Calculated properties

According to r2SCAN+rVV10, KF in Fm-3m has a pressure dependence of the mean index of refraction d⟨n⟩/dP of 6.30 10⁻³ per GPa, a stress-optical constant C$_{max}$ of 3.6 per TPa, a maximum M$_2$ (longitudinal acoustic mode) of 1.23 10⁻¹⁵ s³/kg and a maximum n⁷p²/(ρv) for Brillouin scattering of 38.5 10⁻⁹ m² s/kg. According to r2SCAN+rVV10, Tl$_4$TiS$_4$ in P$\bar{1}$ has a pressure dependence of the mean index of refraction d⟨n⟩/dP of 103.41 10⁻³ per GPa, a stress-optical constant C$_{max}$ of 89.79 per TPa, a maximum M$_2$ (longitudinal acoustic mode) of 523 10⁻¹⁵ s³/kg and a maximum n⁷p²/(ρv) for Brillouin scattering of 4980.9 10⁻⁹ m² s/kg. According to r2SCAN+rVV10, LiI in Fm-3m has a pressure dependence of the mean index of refraction d⟨n⟩/dP of 27.51 10⁻³ per GPa, a stress-optical constant C$_{max}$ of 6.47 per TPa and a maximum M$_2$ (longitudinal acoustic mode) of 14.6 10⁻¹⁵ s³/kg. At the r2SCAN+rVV10 level, SnSO$_4$ in Pnma shows a pressure dependence of the mean index of refraction d⟨n⟩/dP of 31.44 10⁻³ per GPa, a stress-optical constant C$_{max}$ of 11.6 per TPa, a maximum M$_2$ (longitudinal acoustic mode) of 25.2 10⁻¹⁵ s³/kg and a maximum n⁷p²/(ρv) for Brillouin scattering of 416.8 10⁻⁹ m² s/kg. According to r2SCAN+rVV10, Cs$_2$HgF$_4$ in I4/mmm has a pressure dependence of the mean index of refraction d⟨n⟩/dP of 11.20 10⁻³ per GPa, a stress-optical constant C$_{max}$ of 9.27 per TPa, a maximum M$_2$ (longitudinal acoustic mode) of 8.80 10⁻¹⁵ s³/kg and a maximum n⁷p²/(ρv) for Brillouin scattering of 106.1 10⁻⁹ m² s/kg. According to r2SCAN+rVV10, Hg$_3$V$_2$O$_8$ in P2$_1$/c has a pressure dependence of the mean index of refraction d⟨n⟩/dP of 24.20 10⁻³ per GPa, a stress-optical constant C$_{max}$ of 27.6 per TPa and a maximum n⁷p²/(ρv) for Brillouin scattering of 579.8 10⁻⁹ m² s/kg. According to DFT-r2SCAN, Tl$_4$HgI$_4$Br$_2$ in P4/mnc has a pressure dependence of the mean index of refraction d⟨n⟩/dP of 102.64 10⁻³ per GPa, a stress-optical constant C$_{max}$ of 73.31 per TPa, a maximum M$_2$ (longitudinal acoustic mode) of 409.15 10⁻¹⁵ s³/kg and a maximum n⁷p²/(ρv) for Brillouin scattering of 2169.8 10⁻⁹ m² s/kg. At the DFT-r2SCAN level, Ag$_2$MgF$_4$ in I4/mmm shows a pressure dependence of the mean index of refraction d⟨n⟩/dP of 3.65 10⁻³ per GPa, a stress-optical constant C$_{max}$ of 5.76 per TPa, a maximum M$_2$ (longitudinal acoustic mode) of 2.50 10⁻¹⁵ s³/kg and a maximum n⁷p²/(ρv) for Brillouin scattering of 43.1 10⁻⁹ m² s/kg.